Simulation summary

At the r2SCAN+U level, Cs3Mo2O8 (No. 12) shows a formation energy of -2.01 eV atom⁻¹. At the DFT-r2SCAN level, ordered ZnTe0.25S0.75 (No. 156) shows a mean atomic volume of 21.7 Å3/atom. At the DFT-r2SCAN level, the (130) face of HfTa2N4 (No. 63) shows a vacuum work function of 2.90 eV. According to DFT-HSE06, TiGe2O6 (No. 149) has a mean atomic volume of 9.5 Å3/atom. At the DFT-PBEsol level, the (111) face of Mo3Ni20B6 (No. 225) (no spin) shows a surface energy γ of 2.45 J/m2. According to r2SCAN+rVV10, Li2Cd3SnP4 (No. 121) has an incompressibility of 63 GPa. At the DFT-r2SCAN level, HfTi5Cr6C9 (Cm) shows a mean atomic volume of 10.8 Å3/atom. At the r2SCAN+rVV10 level, Cd5Zn(SH)S5Cl (No. 31) shows a magnetization M of 0.00 Bohr magnetons per atom. According to r2SCAN+rVV10, the (110) face of Cs6TlPb5Br18 (No. 2) (remark: perhaps lowered by a distortion) has a surface energy γ of 0.25 J/m2. At the r2SCAN+U level, V2O5 (P21/c) shows a ρ of 3.22 g/cm^3 and a formation energy with respect to competing phases of 12 meV atom⁻¹. In experiments on V2O5 (Pmmn), the density is 3.335 g/cm³. At the r2SCAN+rVV10 level, BaPbS2 (No. 166) shows an incompressibility of 53 GPa. At the DFT-HSE06 level, KBiO3 (No. 148) shows a formation energy of -1.11 eV atom⁻¹. At the r2SCAN+rVV10 level, Mg9(CN2)7(OH)2F2 (P-3m1) shows a formation energy of -1.18 eV atom⁻¹. According to DFT-r2SCAN, Ni6PdSi (No. 123) has a formation energy of -0.16 eV atom⁻¹. According to DFT-HSE06, Cu2HgGeSe3S (No. 8) has a calculated minimum direct band gap of 0.68 eV, a ρ of 6.15 g/cm^3 and a formation energy with respect to competing phases of 6 meV atom⁻¹. According to DFT-r2SCAN, Na3Ir4O12 (No. 1) has a formation energy of -1.06 eV atom⁻¹.